PET-OMat-S (machine-learned potential) run on CaSn2Se2S (space group Amm2, no. 38) (remark: doubtful: the cell and its end members may not have kept one structure) finished: excess enthalpy over a mechanical mixture of I4/mmm CaSn2S3 and I4/mmm CaSn2Se3 = 6.518 meV/atom
rev-vdW-DF2 run on Ca2Sn4SeS5 (space group Cmmm, no. 65) (remark: doubtful: the cell and its end members may not have kept one structure) finished: excess enthalpy over a mechanical mixture of I4/mmm CaSn2S3 and I4/mmm CaSn2Se3 = 10.26 meV/atom